Simulation summary

compound  symmetry  case  functional  remark  magnetic moment [μB/atom]
cubic Co3Au  Pm-3m  -  PBEsol  -  1.3
trigonal CaMn2Sb2  P-3m1  pressurized to 6 GPa  r2SCAN  -  0.0
monoclinic CuNiTi2F11  C2/m  -  r2SCAN  -  0.1
cubic Cs2TlMnF6  Fm-3m  -  revPBE  -  0.4
hexagonal Rb3MgFe2F9  P63/mmc  -  PBE+U  -  0.5
Pb2TiMnO6  P4/mmm  -  PBE  -  0.3
double perovskite LiLa2RuO6  -  biaxially strained by -0.75% in the (010) plane  vdW-DF2  -  0.3
rhombohedral Rb2Mn3GeF12  R-3m  -  r2SCAN  -  0.3
monoclinic CoZn2Ta2O8  C2/c  -  PBE+U  -  0.2
tetragonal PbFe2HfO6  P4/mmm  pressurized to 6 GPa  SCAN  doubtful  0.4
cubic BaSrFeBiSe6  F-43m  -  SCAN  -  0.4
CrPb  P63/mmc  -  r2SCAN  not the ground state  1.8